Computed values

With r2SCAN meta-GGA, we obtain for the (10-10) surface plane of Co3Ru (P-6m2) (top layer 2 Co, then CoRu) a work function of 4.83 eV.
With r2SCAN meta-GGA, we obtain for the (111) surface plane of MnV (Pm-3m) (top layer a half layer of Mn, then V) a work function of 3.90 eV.
Calculations on the (001) surface plane of Ge2IrLaRh (P4/nmm) (top layer a half layer of La, then Ge) with r2SCAN meta-GGA yield a work function of 2.20 eV.
With r2SCAN meta-GGA, we obtain for the (001) surface plane of AlGeLaZn2 (P4/nmm) (top layer a half layer of Zn, then Ge) a work function of 4.08 eV.
With r2SCAN meta-GGA, we obtain for the (001) surface of La2Ni3 (Cmce) (ending in Ni over La) a work function of 2.96 eV.
Calculations on the (1-11) surface of TiV15O24 (P1) (ending in 8 O over TiV7) with r2SCAN meta-GGA yield a work function of 3.82 eV.
With r2SCAN meta-GGA, we obtain for the (100) surface plane of MoN8Ti7 (Fm-3m) (top layer Ti3MoN4, then Ti4N4) a work function of 2.89 eV.
Calculations on the (111) surface plane of D03 Fe3Ge (top layer Fe, then Fe and Fe) with r2SCAN meta-GGA yield a work function of 3.84 eV.